Simulation summary

Crystal & Functional & Remark & Result \\
\hline
I4/mcm Fe2B(001) on Fd-3m C(100) & r²SCAN+rVV10 with HSE06 band edges & this method failed a lab check: a barrier's change between two metals on one substrate & n-type barrier height 3.86 eV; p-type barrier height 1.45 eV \\
film of Immm CsS (011) on P63/mmc InGaO3 (0001) & r²SCAN+rVV10 with HSE06 band edges & - & VBM of CsS relative to InGaO3 3.34 eV; CBM of CsS relative to InGaO3 2.74 eV \\
Fm-3m Al(111) on P3121 Te(10-10), fit 2 & r²SCAN+rVV10 & - & shortest nearest-neighbor distance across the interface 2.60 angstrom; interfacial dipole -0.368 eV \\
P63/mmc SrIn2P2 (0001)/Fm-3m ZrO2 (111) & r²SCAN+rVV10 & - & work of separation 0.669 J/m^2; shortest nearest-neighbor distance across the interface 2.16 angstrom; interfacial dipole 0.256 eV \\